Calculated properties

Calculations on Al₂CrNb₃C₂ (P3m1) with DFT-HSE06 yield an enthalpy of formation of -0.38 eV atom⁻¹. Calculations on RbSeO₄ (P-1) with MACE-MPA-0 (machine-learned potential) yield an enthalpy of formation of -1.12 eV atom⁻¹.